{"formula": "H interstitial in an amorphous In-Sn mixed oxide (In:Sn = 9:1 by moles of metal)", "case": "mean over samples, Fermi level at the conduction band minimum, against ½H2", "xc": "DFT-r2SCAN", "remark": "a learned potential made the glass; not checked against measurements", "formation energy of the most favorable site in the +1 charge state [eV]": -1.71, "minimum E_form over sites (q = -1, non-hydride structures omitted at q = -1) [eV]": 1.44}
{"formula": "one F atom on free-standing graphene with a divacancy whose 4 rim atoms each carry one H", "case": "at the transition state for passing through", "xc": "r²SCAN+rVV10", "remark": "the highest hop lies on one face, not in the crossing", "maximum guest harmonic frequency in the rigid-sheet approximation [cm^-1]": 229, "guest harmonic frequency ω (mode 2 in descending order, sheet held rigid) [cm^-1]": 195}
{"formula": "Al2SbAs", "sg": "P-4m2", "case": "Sr on Al's site, an ordered alloy, with the pure elements as reservoirs", "xc": "rev-vdW-DF2 with HSE06 band edges", "remark": "not converged with the cell's size; not checked against measurements", "formation energy (E_F = E_g/2) [eV]": 0.83, "equilibrium charge state for a mid-gap Fermi level [e]": -1}
{"formula": "glassy Al2SiO5", "case": "reaction Al-O + HCl → Al-Cl + H-O of one molecule with one Al-O bond, lowest found in a search over such bonds", "xc": "PBE0-D3(BJ) on r²SCAN+rVV10 geometries", "remark": "the same calculation in r2SCAN+rVV10 missed its lab check on reaction energies; a learned potential made the glass; the search is unsure in glasses with a metal; the attacked bond doesn't fully break", "reaction energy ΔE referenced to the isolated molecule and the bare glass, negative if favorable [eV]": -1.20}